Calculated properties

Crystal & System & Method & Remark & Result \\
\hline
interstitial H near the interface of SiO2 on Si(001) under 1.5% biaxial compression & 0.5 Å into the amorphous SiO2 from interface 1, bonded to 1 Si at charge +1, bonded to 1 Si at charge -1, Fermi level at the VBM of Si, against H2 molecules & HSE06 hybrid DFT & one site in one model; a lower state of another sort isn't counted; not checked against measurements & formation energy (charge -1) 2.06 eV \\
Cl at an interstitial site in amorphous In-Ga-Zn oxide (In:Ga:Zn = 2:1:2 at. ratio) & at a site where it rests at charge -1 as a chloride ion, with Cl bonded to Zn at 2.62 Å, In at 2.62 Å, Zn at 2.83 Å, Zn at 2.83 Å, Fermi level at the conduction band minimum, against ½Cl2 & DD-PBE0 & a learned potential made the glass; not checked against measurements; one site in one model & formation energy (charge -1) -0.46 eV \\
O at an interstitial site in amorphous In-Ga-Zn oxide (In:Ga:Zn = 1:2:1 at. ratio) & at a site where it rests at charge 0 as a peroxide ion, with O bonded to In at 2.14 Å, In at 2.20 Å, and O bonded to Zn at 2.01 Å, Zn at 2.21 Å, In at 2.25 Å, Fermi level at the conduction band minimum, against ½O2 & HISS & a learned potential made the glass; not checked against measurements, and a related check on crystals missed; one site in one model & formation energy (charge 0) 0.49 eV; formation energy (charge -2) -1.87 eV \\
PF adsorbed on Si-terminated tetragonal MoSi2(112) & - & optB88-vdW//rev-vdW-DF2 & the same calculation in rev-vdW-DF2 missed its lab check & formation energy (against HF(g), PH3(g) and H2(g)) -1.06 eV \\
cyclo[CCH2CH2CHCHCHCH2CH] adsorbed on Rh(211) & - & r2SCAN+rVV10//rev-vdW-DF2 & the same calculation in rev-vdW-DF2 missed its lab check; the slab's lower magnetic state isn't used & formation energy (against CH4(g) and H2(g)) 6.77 eV \\
cyclo-C(CH$_{2}$CH$_{3}$)(SiI)CHCHCHCH adsorbed on the Ni/Si-terminated NiSi(111) surface & - & r2SCAN+rVV10//rev-vdW-DF2 & the same calculation in rev-vdW-DF2 missed its lab check & formation energy (against CH4(g), SiH4(g), HI(g) and H2(g)) 4.82 eV \\
an interstitial N2 molecule in amorphous In-Ga-Zn oxide (In:Ga:Zn = 2:1:3) & at a site beside a void where it rests at charge 0 as an N2 molecule, with N bonded to no metal, and N bonded to no metal, Fermi level at the conduction band minimum, against N2 gas & HSE06 hybrid DFT & a learned potential made the glass; not checked against measurements; without dispersion; one site in one model & formation energy (charge 0) 0.91 eV \\
a-InGaZnO (In:Ga:Zn = 3:2:1) with one O atom replaced by N & fourfold O site in the pristine host with Ga at 2.00 Å and In at 2.15, 2.17 and 2.23 Å, E$_{F}$ = E$_{C}$, ½N$_{2}$ and ½O$_{2}$ as references & HISS & a learned potential made the glass; not checked against measurements, and a related check on crystals missed; a single hole may be bound too weakly; one site in one model & formation energy (charge 0) 5.25 eV \\
atomic Ta adsorbed on Al-terminated Al3Ta(110) & - & RPBE//rev-vdW-DF2 & the same calculation in rev-vdW-DF2 missed its lab check & formation energy (against Ta(s)) 2.03 eV \\
CH$_{2}$CHC(C)O(ads) on Mo(321) & - & RPBE//rev-vdW-DF2 & the same calculation in rev-vdW-DF2 missed its lab check & formation energy (against CH4(g), H2O(g) and H2(g)) 3.85 eV \\
CH$_{3}$NH on the Al-terminated (001) surface of θ-phase CuAl$_{2}$ & - & r2SCAN+rVV10//rev-vdW-DF2 & the same calculation in rev-vdW-DF2 missed its lab check & formation energy (against CH4(g), NH3(g) and H2(g)) -0.38 eV \\
amorphous indium zinc oxide (In:Zn = 1:5 in atomic ratio) with interstitial oxygen & at a site where it rests at charge 0 as a peroxide ion, with O bonded to In at 2.19 Å, Zn at 2.32 Å, and O bonded to Zn at 1.99 Å, Zn at 2.02 Å, In at 2.34 Å, Fermi level at the conduction band minimum, against ½O2 & r2SCAN meta-GGA & a learned potential made the glass; not checked against measurements, and a related check on crystals missed; a single hole may be bound too weakly; one site in one model & formation energy (charge -1) -0.45 eV \\